Calculated properties

Ni(001) on top of Y$_2$SiO$_5$($\bar{1}$11) | r2SCAN+rVV10 with HSE06 band edges | electron barrier 2.79 eV
trigonal Ta$_2$N(0001) on a tetragonal Sr$_2$ZnN$_2$(001) substrate | r2SCAN+rVV10 with HSE06 band edges (remark: this method failed a lab check: a barrier's change between two metals on one substrate) | electron barrier 0.39 eV | hole barrier 1.23 eV
B_Si substitutional defect at the Si(110)/C49-TiSi$_2$(021) interface, 1.19×10¹⁴ per cm² | r²SCAN (remark: an idealized interface; this method failed its lab check) | electron barrier 0.69 eV | hole barrier 0.09 eV
AlGaN$_2$(000$\bar{1}$) with a Pt$_2$Si overlayer | r2SCAN with HSE06 band edges (remark: this method failed its lab check) | electron barrier 1.83 eV | hole barrier 2.35 eV
Bi(0001) on top of PbO(001) | r2SCAN+rVV10 with HSE06 band edges | electron barrier 1.11 eV [expt.: Bi on PbO: Schottky barrier for electrons = 0.94 eV (298 K, photoresponse)]
hexagonal Ru(10$\bar{1}$1) on a hexagonal SrTa$_4$O$_{11}$(10$\bar{1}$2) substrate | r2SCAN+rVV10 with HSE06 band edges (remark: this method failed a lab check: a barrier's change between two metals on one substrate) | electron barrier 1.59 eV | hole barrier 3.32 eV
SiGe(100) with a FeCo$_2$Ga overlayer | r2SCAN with HSE06 band edges (remark: this method failed its lab check) | electron barrier 0.71 eV | hole barrier 0.33 eV
AlP(001) with a RhSi overlayer | r2SCAN with HSE06 band edges (remark: this method failed a lab check: a barrier's change between two contacts on one III–V crystal; this method failed a lab check: a barrier's change between two nitrides or other such compounds on Si or Ge) | electron barrier 0.90 eV | hole barrier 1.36 eV
TaN(10$\bar{1}$1) [P$\bar{6}$2m] on a HfO$_2$(010) [Pbca] substrate | r2SCAN+rVV10 with HSE06 band edges (remark: this method failed a lab check: a barrier's change between two metals on one substrate) | electron barrier 0.98 eV | hole barrier 5.03 eV
Al_Si at the TiN(001)/Si(001) interface, 1.35×10¹⁴ per cm² | HSE06 (remark: an idealized interface; the same calculation in r2SCAN failed its lab check) | electron barrier 0.87 eV | hole barrier 0.28 eV
ZrNi2Ga on ZnTe(001) | r2SCAN with HSE06 band edges (remark: this method failed its lab check) | electron barrier 0.77 eV | hole barrier 1.19 eV
Sb_Si at the PtSi(110)/Si(111) interface, 1.3×10¹⁴ per cm² | r²SCAN (remark: an idealized interface; this method failed its lab check) | electron barrier 0.31 eV | hole barrier 0.46 eV